Computed values

At the DFT-HSE06 level, SrAg5Al7 (space group Imm2) shows a formation energy from the elements of -0.16 eV atom⁻¹.
When Nb2C (Fe2N type, P63/mmc) is measured, the density is 7800 kg/m³, or 7.8 g/cm³. At the DFT-r2SCAN level, alpha-niobium subcarbide (space group #62) shows an a-axis length of 10.97 angstrom, a length of lattice vector b of 3.093 angstrom, a cell parameter along the c axis of 4.977 angstrom, a volumetric mass density of 7.780 g/cc, an avg. NN distance r_NN of 2.180 angstrom and a Nb–neighbour distance averaged over the 3 closest atoms of 2.196 angstrom.